## MoO2(CH3)I adsorbed on the Mo(111) surface
rev-vdW-DF2 results
intra-adsorbate Mo–I bond length: 3.02 Å
max. Mo-O bond length (adsorbate): 2.03 Å